Simulation summary

compound & space group & functional & result \\
\hline
CrAgCsO3 & C2/c & PBE+U & formation energy -1.6 eV per atom \\
In3ScO6 & R3 & PBE0 & calculated smallest direct gap 4.326 eV \\